dimerized Si(100) (2×1) fully covered by OH/H pairs, one per dimer, with the OH groups in line along one side of the row, N atom (in C12H31MoN4; bonded to C and Mo; one of 2 alike) of reacted Mo(NtBu)2(NMe2)2 (turned into C12H31MoN4 (with H from the slab, on O)), coverage 0.42 per nm²
functional: r2SCAN+rVV10
remark: the surface is metastable, as it has a lower form; other products may be lower
bond length N-C: 1.44 Å
bond length N-Mo: 1.75 Å
height above the adsorbate-free surface's top heavy atom: 3.3 Å

β-Si3N4(0001) with 6.0 OH and 6.0 NH per nm², in which Br has replaced 6.0 OH per nm², reaction OH(surface) + 1/2 Br2(g) → Br(surface) + 1/2 O2(g) + 1/2 H2(g), 1.50 nm² cell
functional: RPBE//r2SCAN+rVV10
remark: not checked against measurements; the starting surface has a lower form
mean reaction energy (from zero up to this coverage): 2.25 eV